| Formula | Space group | Case | Theory | Remark | Result |
|---|---|---|---|---|---|
| Ti₂Ni₉Zn | No. 123 | V(Ni)⁰ (site 2 of 4), 48-site supercell, all Δμ = 0 relative to the elemental phases | MACE-MPA-0 (machine-learned potential) | - | defect formation energy 1.95 eV |
| Ba₂TiNbO₆ | No. 225 | V(Nb)⁰, 40-atom host supercell | r²SCAN | - | mean outward shift of the defect site's first shell of neighbours 0.190 Å; largest shift of a host atom 0.216 Å |
| Nb₃Mo₃Al₂C₄ | No. 156 | V(Al)⁰ (next to 6 Al and 6 Mo), 48-atom host supercell | HSE06 | - | density of states within about 0.4 eV of the Fermi level 0.347 states/eV per atom |
| TaRh3 | P63/mmc | (0001) surface, 4.4 Å film | r2SCAN+SOC | - | surface energy 2.39 J/m² |
| CaH2PbO2Br2 | Cm | - | HLE16 | doubtful | hole mass (harmonic mean over directions) 2.835 m_e |
| HgGeSb₂ | No. 122 | - | GAM | - | volume 34.8 Å³ per atom |
| K2NiF4-type Ba₂ZrO₄ | - | Rb(Ba), 1 out of 10 | PBEsol | - | substitution energy 4.14 eV |
| PbSn₃Te₄ | No. 65 | Cl(Te) (next to 2 Pb and 4 Sn), 1 out of 16 | MACE-MPA-0 (machine-learned potential) | - | substitution energy -0.77 eV |
| V₆RuCo | No. 200 | Cu(Co), 1 out of 4 | MACE-MPA-0 (machine-learned potential) | - | substitution energy 1.03 eV |
| In₄Se₃S₂ | No. 12 | - | WC | - | density of states within about 0.4 eV of the Fermi level 0.246 states/eV per atom |
| MoCr | No. 221 | (110)-oriented surface, 10.5 Å slab | r²SCAN | - | surface energy 3.17 J/m² |
| ScSnTe | No. 129 | (001)-oriented surface, 8.8 Å slab | r²SCAN | - | work function 5.36 eV |
| ZrTi₂N₃ | No. 164 | P(N) (site 2 of 4), 1 out of 24 | r²SCAN | - | substitution energy 3.52 eV |
| LaNi₂SbN | No. 63 | (100)-oriented surface, 7.5 Å slab | MGGAC | - | density of states within about 0.2 eV of the Fermi level 0.616 states/eV per atom |
| GeS₂O₈ | No. 12 | Liᵢ⁰, 33-atom host supercell | PBEsol+SOC | - | net spin moment of the cell 0.998 μB; largest spin moment on one atom 0.365 μB; largest orbital moment on one atom, in size 0.000 μB |
| Mg₃Gd | No. 225 | (110)-oriented surface, 7.7 Å slab | r²SCAN | not the ground state | net moment 2.06 μB per atom |